Computed values

crystal	space group	theory	maximal altermagnetic spin-splitting energy [eV]	mean altermagnetic band splitting [eV]	altermagnetic (AM) stabilisation energy ΔE = min(E_non-AM) − min(EAM) [meV per magnetic atom]
MgMnCu2P2	Pmn21	r²SCAN	0.26	0.064	2.6
Ni2AsO4F	I41/amd	r2SCAN+U	0.41	0.080	0.1